polar o-Hf0.5Zr0.5O2 with 3.12% of the cations replaced by Ba and 1.56% of the O sites left vacant as compensation (no applied stress, one SQS realization with cell contents Zr16Hf15BaO63) was studied in r2SCAN (remark: not checked against measurements), where its Hill bulk modulus, BH equals 197 GPa and its GH equals 104 GPa.

A vacancy of C next to a vacancy of Si in 4H-SiC (P63mc) (4H polytype, charge -3, spin 1/2, on the hexagonal site of C and the quasi-cubic site of Si, about Cs symmetry, nucleus: Si with 3 C at 1.90 to 1.95 Å, 3.06 Å from the atom with the most spin, mean of 2 alike) was studied in DD-PBE0 on HSE06 geometries, where its net spin within the atom's Voronoi cell equals 0.099 electrons.

a wurtzite AlN(0001) thin-film capacitor with its top and bottom W(111) electrodes shorted together (single-domain slab with 8 cation planes, bcc tungsten strained to fit it, atomically abrupt interfaces) was studied in RPBE on r2SCAN+rVV10 geometries (remark: the same calculation in r2SCAN+rVV10 missed its lab check; includes any change in the interface's bonding), where its n-type Schottky barrier for P away from the electrode relative to P toward it equals 0.19 eV.

A Ga atom (bonded to 4 O; to 5 O without the defect; 2.40 Å from the defect) at an O vacancy (charge +2; the missing O was bonded to 1 In, 2 Ga and 1 Zn; nearest metals In at 2.2 Å, Ga at 2.2 Å, Ga at 2.4 Å, Zn at 3.1 Å and Ga at 3.2 Å) in amorphous 4:2:3 indium-gallium-zinc oxide was studied in r2SCAN (remark: not checked against measurements; a learned potential made the glass; the structure isn't a minimum in HSE06; without the cell's charged background, about 0.2 eV higher per unit of positive charge; with the core hole its sign may differ), where its initial-state Ga 1s core-level binding energy shift relative to the Ga average in the defect-free film equals 0.38 eV and its initial-state Ga 1s core-level binding energy shift relative to the same atom in the defect-free structure equals 0.18 eV.

Within r2SCAN+rVV10, the reaction Al* + pyridine(g) → Al(py)* (py = pyridine) at a top Al atom (originally bonded to 3 F and 3 O) on fluorinated alpha-Al2O3(0001), 10.2 F/nm² (reconstructed surface, 1.37 nm² cell) (remark: not checked against measurements; a state may be metastable; the starting site has a lower form; the surface has many rebuilt forms, and lower ones may exist) is found to have a reaction energy of the ligand uptake step of -2.48 eV.

Within B3LYP-D4/C-PCM, the first transition state in the aqueous cleavage of the Si-O bond of Si(OH)F2-OSiH3 (a cluster model of SiO2) by HF with acetic acid (3 further explicit waters, etchant at 1 mol/L, its parts already together, associative path; at this point: Si-F forms) is found to have a Si–O distance to the leaving group of 1.613 Å, an unsigned wavenumber of the imaginary mode of 152 cm^-1, a length of the forming Si–F bond of 2.317 Å and a ∠(forming bond, bond to LG) of 80 degrees.

CCHCHC(ads) → CHCHC(ads) + C(ads) on Rh(111) was studied in rev-vdW-DF2, where its carbon–carbon distance in the transition structure (bond being broken) equals 2.08 Å, its magnitude of the imaginary frequency at the transition state in the rigid-slab approximation equals 418 cm^-1, its net atomic Bader charges summed over the adsorbate in the transition state equals -0.69 e and its ZPVE correction to the forward barrier height equals -0.07 eV.

An O atom (bonded to 2 In and 1 Ga; 2.89 Å from the defect) at interstitial H (charge -1; as H on metal; nearest metals Zn at 1.6 Å, Zn at 1.7 Å, Ga at 2.7 Å, Zn at 3.1 Å and In at 3.1 Å) in low-density amorphous structure of InGaZnO4 at 5.24 grams per cubic centimetre was studied in LAK on r2SCAN geometries (remark: such values missed their lab check; a learned potential made the glass; usually not the lowest form at this charge), where its ¹⁷O quadrupolar coupling constant C_Q equals 5.19 MHz.